Simulation summary

Crystal  Symmetry  System  Method  Remark  Result
B1 Pb1 Zr1  R-3m  -  DFT-PBEsol  -  volume 17.8 Å³/atom
Ba2 Cu1 Nb1 O6  Fm-3m  -  DFT-r2SCAN  -  bulk modulus 150 GPa
Ni14 Si1 Ti1  Amm2  -  DFT-r2SCAN  the magnetic order is undecided  largest atomic moment 0.79 μB; magnetisation 0.00 T; size of the spin polarisation at Fermi level 0.00 %; lead of parallel spins over the best other order -1 meV per magnetic atom
Ag1 Cd1 Cu1 Se4 Si1  I-4  -  DFT-r2SCAN  -  volume 23.9 Å³/atom
Al6 Bi2 Co8 Na1  P4/mmm  (0 0 1) surface plane  DFT-r2SCAN  -  surface energy 0.21 J/m2
ZrNb6Al5  P6/mmm  (10-11) surface  DFT-r2SCAN  -  surface energy 2.12 J/m2
RbSc(CO3)2  R-3  -  DFT-r2SCAN  -  volume 13.6 Å³/atom
Ru1 Sn14 Te13  R-3  -  DFT-PBEsol  -  net moment 0.00 μB/atom